Calculated properties

InGaPAs (space group P3m1) (+2.25% uniaxial strain along [0001], other dimensions held) was studied in HSE06@PBE, where its theoretical smallest direct gap equals 0.836 eV.

chalcopyrite magnesium silicon nitride was studied in revPBE+D3, where its lowest ω_opt(Γ) (< 0 if imaginary) equals 300.2 cm^-1.

Within DFT (LDA), FeNbS4 (space group P-6m2) is found to have a near-Fermi-level density of states (DOS, window half-width ≈ 0.2 eV) of 0.694 states/eV per atom, a spin polarization near the Fermi level of -11.32 % and a max. atomic spin moment m_s of 1.182 μ_B.

Within DFT-PBEsol, ordered Hf0.5Zr0.5O2 (space group Cmmm) (+2.25% shear strain between [100] and [010]) is found to have a theoretical smallest direct gap of 3.520 eV.

Ba2LaTaO6 (space group C2/m) (-2% biaxial strain in the (001) plane) was studied in PBEsol0, where its theoretical smallest direct gap equals 5.907 eV.

ordered HgS0.625Se0.375 (space group P3m1) (+1.6% uniaxial strain along [0001], other dimensions held) was studied in PET-OMAD-S (machine-learned potential), where its E_strain equals 1.853 meV atom⁻¹ and its stress along the uniaxial loading direction (positive for tension) equals 1.379 GPa.

V6GaSi (space group Pm-3) was studied in LAK, where its volume equals 13.6 Å^3/atom.

LiMgP (space group P4/nmm) was studied in PBE+D3(BJ) (remark: doubtful), where its near-Fermi-level density of states (DOS, window half-width ≈ 0.2 eV) equals 0.041 states/eV per atom.